InGaZnO4 in the amorphous phase, O atom (neighbours Zn at 2.04 Å (which has 4 O), In at 2.08 Å (5 O), Zn at 2.09 Å (4 O), In at 2.11 Å (5 O); 2.75 Å from the defect) at an O vacancy (charge 0; the missing O was bonded to 2 In and 1 Zn; nearest metals Zn at 1.7 Å, In at 1.8 Å, In at 2.2 Å, Zn at 2.7 Å and Zn at 3.1 Å), 1 eV smearing, energy calibration from the experimental ZnO peak position | r2SCAN with half a core hole (remark: such values missed their lab check; a learned potential made the glass) | onset of the O K-edge absorption (where the cross-section reaches 0.25 Mb): 530.97 eV | centroid of the O K-edge absorption (over 528 to 548 eV): 538.69 eV | peak energy of the O K-edge absorption (1st of 3 peaks): 532.0 eV | peak energy of the O K-edge absorption (2nd of 3 peaks): 535.5 eV | peak energy of the O K-edge absorption (3rd of 3 peaks): 538.1 eV
a-In–Ga–Zn–O with cation ratio In:Ga:Zn = 4:2:3, mean spectrum of 8 random O atoms, quenched structure 3, no defects, broadening of 1 eV, energy axis shifted so the ZnO peak matches experiment | LAK with a full core hole on r2SCAN geometries (remark: such values missed their lab check; a learned potential made the glass) | onset of the O K-edge absorption (where the cross-section reaches 0.25 Mb): 532.01 eV | centroid of the O K-edge absorption (over 528 to 548 eV): 538.48 eV | peak energy of the O K-edge absorption (the only peak): 534.5 eV
amorphous In-Ga-O with In:Ga = 3:1, O atom (neighbours In at 2.03 Å (which has 5 O), In at 2.10 Å (6 O), In at 2.10 Å (6 O)), quenched structure 4, no defects, broadening of 1 eV, energy axis shifted so the ZnO peak matches experiment | r2SCAN with half a core hole (remark: such values missed their lab check; a learned potential made the glass) | onset of the O K-edge absorption (where the cross-section reaches 0.25 Mb): 531.48 eV | centroid of the O K-edge absorption (over 528 to 548 eV): 538.22 eV | peak energy of the O K-edge absorption (1st of 2 peaks): 533.0 eV | peak energy of the O K-edge absorption (2nd of 2 peaks): 538.0 eV
amorphous In-Ga-Zn oxide (In:Ga:Zn = 10:1:1), O atom (neighbours Ga at 1.86 Å (which has 4 O), In at 2.15 Å (6 O), In at 2.20 Å (6 O), In at 2.32 Å (7 O)), defect-free, quenched sample 1, 1 eV broadening, energy scale calibrated to ZnO's measured peak | LAK with a full core hole on r2SCAN geometries (remark: such values missed their lab check; a learned potential made the glass) | onset of the O K-edge absorption (where the cross-section reaches 0.25 Mb): 532.21 eV | centroid of the O K-edge absorption (over 528 to 548 eV): 538.61 eV | peak energy of the O K-edge absorption (1st of 2 peaks): 533.7 eV | peak energy of the O K-edge absorption (2nd of 2 peaks): 538.4 eV
a-In–Ga–Zn–O with cation ratio In:Ga:Zn = 1:1:4, O atom (neighbours Ga at 1.92 Å (which has 4 O), Ga at 1.98 Å (4 O), Zn at 2.06 Å (4 O), Zn at 2.09 Å (4 O); 1.46 Å from the defect) at an O vacancy (charge +2; the missing O was bonded to 1 In, 1 Ga and 2 Zn; nearest metals Zn at 1.7 Å, Zn at 2.1 Å, Ga at 2.3 Å, In at 2.7 Å and Zn at 3.1 Å), 1 eV smearing, energy calibration from the experimental ZnO peak position | r2SCAN with a full core hole (remark: such values missed their lab check; a learned potential made the glass) | onset of the O K-edge absorption (where the cross-section reaches 0.25 Mb): 533.11 eV | centroid of the O K-edge absorption (over 528 to 548 eV): 538.21 eV | peak energy of the O K-edge absorption (the only peak): 534.9 eV
amorphous In-Ga-Zn oxide (In:Ga:Zn = 1:3:6), O atom (neighbours Ga at 1.81 Å (which has 4 O), Zn at 1.88 Å (4 O), Zn at 1.91 Å (4 O); 2.96 Å from the defect) at an O vacancy (charge +2; the missing O was bonded to 1 Ga and 3 Zn; nearest metals Zn at 2.0 Å, Zn at 2.5 Å, Zn at 2.7 Å, Ga at 2.8 Å and Ga at 3.1 Å), 1 eV broadening, energy scale calibrated to ZnO's measured peak | r2SCAN with half a core hole (remark: such values missed their lab check; a learned potential made the glass; includes a lasting rearrangement of the glass) | onset of the O K-edge absorption (where the cross-section reaches 0.25 Mb): 532.02 eV | centroid of the O K-edge absorption (over 528 to 548 eV): 539.35 eV | peak energy of the O K-edge absorption (1st of 4 peaks): 534.5 eV | peak energy of the O K-edge absorption (2nd of 4 peaks): 538.1 eV | peak energy of the O K-edge absorption (3rd of 4 peaks): 540.8 eV | peak energy of the O K-edge absorption (4th of 4 peaks): 543.5 eV
a-In–Ga–Zn–O with cation ratio In:Ga:Zn = 1:2:1, O atom (neighbours Ga at 1.90 Å (which has 4 O), Zn at 1.90 Å (4 O), In at 2.10 Å (6 O), In at 2.47 Å (6 O)), quenched structure 3, no defects, broadening of 1 eV, energy axis shifted so the ZnO peak matches experiment | r2SCAN with half a core hole (remark: such values missed their lab check; a learned potential made the glass) | onset of the O K-edge absorption (where the cross-section reaches 0.25 Mb): 532.24 eV | centroid of the O K-edge absorption (over 528 to 548 eV): 539.03 eV | peak energy of the O K-edge absorption (1st of 2 peaks): 534.5 eV | peak energy of the O K-edge absorption (2nd of 2 peaks): 539.6 eV
a-In–Ga–Zn–O with cation ratio In:Ga:Zn = 3:1:1, O atom (neighbours In at 2.07 Å (which has 5 O), In at 2.18 Å (6 O), In at 2.25 Å (6 O)), quenched structure 4, no defects, broadening of 1 eV, energy axis shifted so the ZnO peak matches experiment | r2SCAN with half a core hole (remark: such values missed their lab check; a learned potential made the glass) | onset of the O K-edge absorption (where the cross-section reaches 0.25 Mb): 530.55 eV | centroid of the O K-edge absorption (over 528 to 548 eV): 537.95 eV | peak energy of the O K-edge absorption (1st of 2 peaks): 533.3 eV | peak energy of the O K-edge absorption (2nd of 2 peaks): 537.3 eV
a-In–Ga–Zn–O with cation ratio In:Ga:Zn = 5:1:6, O atom (neighbours Zn at 1.99 Å (which has 4 O), In at 2.12 Å (5 O), In at 2.16 Å (5 O)), quenched structure 2, no defects, broadening of 1 eV, energy axis shifted so the ZnO peak matches experiment | r2SCAN with a full core hole (remark: such values missed their lab check; a learned potential made the glass) | onset of the O K-edge absorption (where the cross-section reaches 0.25 Mb): 531.04 eV | centroid of the O K-edge absorption (over 528 to 548 eV): 538.23 eV | peak energy of the O K-edge absorption (1st of 4 peaks): 532.7 eV | peak energy of the O K-edge absorption (2nd of 4 peaks): 534.9 eV | peak energy of the O K-edge absorption (3rd of 4 peaks): 539.0 eV | peak energy of the O K-edge absorption (4th of 4 peaks): 542.1 eV
a-In–Ga–Zn–O with cation ratio In:Ga:Zn = 5:1:3, O atom (neighbours Zn at 1.88 Å (which has 4 O), Ga at 1.90 Å (4 O), Zn at 1.96 Å (4 O), Zn at 2.04 Å (4 O)), quenched structure 2, no defects, broadening of 1 eV, energy axis shifted so the ZnO peak matches experiment | r2SCAN with a full core hole (remark: such values missed their lab check; a learned potential made the glass) | onset of the O K-edge absorption (where the cross-section reaches 0.25 Mb): 533.12 eV | centroid of the O K-edge absorption (over 528 to 548 eV): 538.90 eV | peak energy of the O K-edge absorption (1st of 3 peaks): 535.7 eV | peak energy of the O K-edge absorption (2nd of 3 peaks): 541.4 eV | peak energy of the O K-edge absorption (3rd of 3 peaks): 545.2 eV